{"compound": "gas-phase dissociation SH(OiPr) → S(OiPr) + H", "method": "ωB97M-V//ωB97X-D3(BJ)", "remark": "not checked against measurements", "bond dissociation energy at 0 K [eV]": 3.21}
{"compound": "Cl diffusion along the coincidence interface of Cu(111) with N-terminated TiN(111)", "system": "matched at 4:3 surface cells, rotated by 30°, TiN strained by -2.4% and -2.4%", "method": "RPBE", "remark": "the same calculation in r2SCAN missed its lab check; an idealized interface", "activation energy including any defect formation (along [-101]) [eV]": 0.69, "activation energy including any defect formation (along [1-21]) [eV]": 0.69, "activation energy in the easiest direction minus the bulk's [eV]": -0.56, "activation energy in the easiest direction minus the bulk's, plus the segregation energy [eV]": -1.38}